Within DFT-HSE06, a Sr-on-Zr substitution neighboring a Ta-on-Zr substitution (SrZr–TaZr) in monoclinic ZrO2 (charge -2, spin 1/2, about C1 symmetry, nucleus: Ta with 7 O at 1.95 to 2.27 Å, part of the defect and with the most spin) (remark: transition-metal guests' couplings missed their lab check; the orbital term is left out, and may be large; the isotropic part lacks core polarization; in a test radical the isotropic part was over 25% off the all-electron value) is found to have a tantalum-181 axial hyperfine constant (A∥ − a)/2 of -67.1 MHz.